Computed values

a (1-21)-oriented triclinic Pd<sub>13</sub>Al<sub>2</sub> surface in P-1, #2 was studied in GGA-PBEsol, where its E<sub>surf</sub> equals 1.7 J m-2. Within r²SCAN, monoclinic TiV<sub>5</sub>C<sub>4</sub> in C2/m, #12 is found to have a density ρ of 5.55 g cm⁻³, a signed distance to the hull of all other phases (positive above) of 80 meV/atom, a cohesive energy E<sub>c</sub> of 6.45 eV atom⁻¹ and a D(E<sub>F</sub>) of 0.52 per eV per atom. Within HSE, rhombohedral In<sub>3</sub>VO<sub>6</sub> in R-3, #148 is found to have a total magnetic moment per atom of 0.0 Bohr magnetons per atom. Within r²SCAN+rVV10, olivine-type LiScSiO<sub>4</sub> is found to have a ΔH<sub>f</sub> of -3.3 eV atom⁻¹. PdSeO3 in C2/m (gap: HSE06, wavelength: 589, thickness: 500) was studied in r²SCAN+rVV10 with independent particles and HSE06's gap, where absorption reaches 1 per μm (remark: 0.78 eV above the gap), where its E(α = 1 μm⁻¹) equals 2.97 eV. tetragonal BaAgSn<sub>3</sub> in I4mm, #107 was studied in r²SCAN+rVV10, where its density ρ equals 7.01 g cm⁻³, its signed distance to the hull of all other phases (positive above) equals -16 meV/atom, its cohesive energy E<sub>c</sub> equals 3.63 eV atom⁻¹ and its D(E<sub>F</sub>) equals 0.23 per eV per atom. a (011)-oriented orthorhombic dimagnesium silicide surface in Pnma, #62 was studied in r²SCAN, where its E<sub>surf</sub> equals 0.8 J m-2. tetragonal Sr<sub>2</sub>Pt<sub>7</sub>AlAs<sub>3</sub> in I-4m2, #119 was studied in r²SCAN, where its shear modulus of elasticity equals 36 GPa and its Young's modulus E equals 100 GPa.